First-principles data

Calculations on a neutral Ta vacancy (next to 3 Al, 12 Cr and 1 Ta) in HfTa2Cr8Al [P3m1] (36-atom cell) with HSE03 yield a DOS near EF (about ±0.4 eV) of 0.681 states/eV per atom.

With r2SCAN+SOC, we obtain for neutral antisite palladium on the bismuth sublattice (Pd(Bi)) (5-fold site) in Bi₃GePd₄Sr₂ [P-4m2] (calculated in a cell of 30 atoms) a DOS near EF (about ±0.4 eV) of 0.523 states/eV per atom.

With r2SCAN+SOC, we obtain for a lead dopant on a silicon site (Pb(Si)) (9-fold site) in Rh₃ScSi₇ [R-3c] (substituted fraction x = 1/28) a DOS near EF (about ±0.4 eV) of 0.190 states/eV per atom.

With r²SCAN, we obtain for a neutral platinum vacancy (V(Pt)) in MgPt₂Zr₂ [P4/mbm] (calculated in a cell of 30 atoms) a DOS near EF (about ±0.4 eV) of 0.680 states/eV per atom.

With GGA-PBEsol, we obtain for a neutral nitrogen interstitial (Nᵢ) in GaNi₂V [P6₃/mmc] (calculated in a cell of 32 atoms) a DOS near EF (about ±0.4 eV) of 0.723 states/eV per atom.

Calculations on a neutral gold vacancy (V(Au)) (12-fold site) in Au₁₀CaCu₂ [P-1] (calculated in a cell of 26 atoms) with GGA-PBEsol yield a DOS near EF (about ±0.4 eV) of 0.294 states/eV per atom.

With r2SCAN+rVV10+SOC, we obtain for neutral antisite platinum on the palladium sublattice (Pt(Pd)) in MgPdPtTi [F-43m] (calculated in a cell of 32 atoms) a DOS near EF (about ±0.4 eV) of 0.699 states/eV per atom.

With mBEEF, we obtain for neutral antisite magnesium on the silicon sublattice (Mg(Si)) in dimagnesium silicide [P4/nmm] (calculated in a cell of 24 atoms) (remark: doubtful) a DOS near EF (about ±0.4 eV) of 0.284 states/eV per atom.

With TM, we obtain for neutral antisite aluminum on the magnesium sublattice (Al(Mg)) (14-fold site) in Al₄CaMg₈ [C2/m] (calculated in a cell of 26 atoms) a DOS near EF (about ±0.4 eV) of 0.405 states/eV per atom.

Calculations on an arsenic dopant on a sulfur site (As(S)) (site 1 of 2) in PtS₂SnTe₂ [P3m1] (substituted fraction x = 1/8) with HSE06+D3(BJ) yield a DOS near EF (about ±0.4 eV) of 0.156 states/eV per atom.

With r²SCAN, we obtain for a palladium dopant on a platinum site (Pd(Pt)) in IrMgPtZn [F-43m] (substituted fraction x = 1/8) a DOS near EF (about ±0.4 eV) of 0.279 states/eV per atom.

With r²SCAN, we obtain for AlAs₂B₄Sb₃ [Imm2] a DOS near EF (about ±0.4 eV) of 0.074 states/eV per atom.

Calculations on a lutetium dopant on an yttrium site (Lu(Y)) in CuO₄Y₂ [Cmce] (substituted fraction x = 1/8) with rev-vdW-DF2 yield a DOS near EF (about ±0.4 eV) of 0.143 states/eV per atom.

With GGA-PBEsol, we obtain for a neutral boron interstitial (Bᵢ) in GaNSc₂Y [P4/mmm] (calculated in a cell of 30 atoms) a DOS near EF (about ±0.4 eV) of 0.445 states/eV per atom.

With GGA-PBEsol, we obtain for a strontium dopant on a rhodium site (Sr(Rh)) in L12 Rh₃Ti (substituted fraction x = 1/24) a DOS near EF (about ±0.4 eV) of 0.836 states/eV per atom.

With r2SCAN+SOC, we obtain for a neutral yttrium vacancy (V(Y)) (14-fold site) in Ag₂GaInY₄ [R-3m] (calculated in a cell of 32 atoms) a DOS near EF (about ±0.4 eV) of 0.578 states/eV per atom.

With r2SCAN+rVV10, we obtain for neutral antisite germanium on the iron sublattice (Ge(Fe)) (site 2 of 2) in AlFe₆Ge [P-6m2] (calculated in a cell of 24 atoms) a DOS near EF (about ±0.4 eV) of 0.558 states/eV per atom, a spin polarization around the Fermi energy of -34.83 %, a net μ_spin per cell of 42.17 μ_B and a largest local spin magnetic moment μ_spin of 2.645 μ_B.

With optB88-vdW, we obtain for La substituting for Nb in L12 NbRu3 [Pm-3m] (1 in 8) a DOS near EF (about ±0.4 eV) of 1.147 states/eV per atom.

With HSE, we obtain for a nitrogen dopant on an oxygen site (N(O)) in La₃O₂Sn [I4/mmm] (substituted fraction x = 1/10) a DOS near EF (about ±0.4 eV) of 0.257 states/eV per atom.

With HSE06+D3(BJ), we obtain for a gallium dopant on a hafnium site (Ga(Hf)) (6-fold site) in Hf₂S₅TaTe [P3m1] (substituted fraction x = 1/8) a DOS near EF (about ±0.4 eV) of 0.241 states/eV per atom.

With r2SCAN-L, we obtain for neutral antisite niobium on the molybdenum sublattice (Nb(Mo)) in Mo₂Nb₂Si₁₀Ta [Fmmm] (calculated in a cell of 45 atoms) a DOS near EF (about ±0.4 eV) of 0.279 states/eV per atom.

Calculations on AgHfPd₁₄ [P4/mmm] with mBEEF yield a DOS near EF (about ±0.4 eV) of 1.060 states/eV per atom.

With optB88-vdW, we obtain for a platinum dopant on a palladium site (Pt(Pd)) in AgPd₂Sr₂ [P4/mbm] (substituted fraction x = 1/12) a DOS near EF (about ±0.4 eV) of 0.448 states/eV per atom.

With HSE, we obtain for a magnesium dopant on a zinc site (Mg(Zn)) in TaTi₂Zn₆ [P6/mmm] (substituted fraction x = 1/18) a DOS near EF (about ±0.4 eV) of 0.451 states/eV per atom.

With HSE, we obtain for a neutral tellurium vacancy (V(Te)) (next to 1 Hf and 2 Nb) in a sheet of Hf₂NbTe₆ (calculated in a cell of 27 atoms) a DOS near EF (about ±0.4 eV) of 0.282 states/eV per atom.

Calculations on a tin dopant on a niobium site (Sn(Nb)) in NbTa₄W₅ [P4/mmm] (substituted fraction x = 1/4) with GGA-PBEsol yield a DOS near EF (about ±0.4 eV) of 0.730 states/eV per atom.

Calculations on Mg₇Zn [P3m1] with AM05 yield a DOS near EF (about ±0.4 eV) of 0.361 states/eV per atom.

Calculations on CrGa₃Rh₄ [R-3m] with r²SCAN yield a DOS near EF (about ±0.4 eV) of 0.426 states/eV per atom, a spin polarization around the Fermi energy of 57.40 % and a largest local spin magnetic moment μ_spin of 3.181 μ_B.

With r²SCAN, we obtain for Pt₂SnSr₅ [Fmmm] a DOS near EF (about ±0.4 eV) of 0.544 states/eV per atom.

Calculations on a cadmium dopant on an indium site (Cd(In)) in BiInMg₂ [Pmmn] (substituted fraction x = 1/8) with GGA-PBEsol yield a DOS near EF (about ±0.4 eV) of 0.445 states/eV per atom.

Calculations on Rb substituting for Sr (site 2 of 3) in Sr3Mn2FeO9 [P3m1] (1 in 9) with GGA-PBEsol yield a DOS near EF (about ±0.4 eV) of 0.307 states/eV per atom, a spin polarization around the Fermi energy of 25.01 %, a net μ_spin per cell of 11 μ_B and a largest local spin magnetic moment μ_spin of 2.530 μ_B.

With r2SCAN+rVV10, we obtain for CoFe₂Pt₃ [P4/mmm] a DOS near EF (about ±0.4 eV) of 0.681 states/eV per atom, a spin polarization around the Fermi energy of -57.77 % and a largest local spin magnetic moment μ_spin of 3.230 μ_B.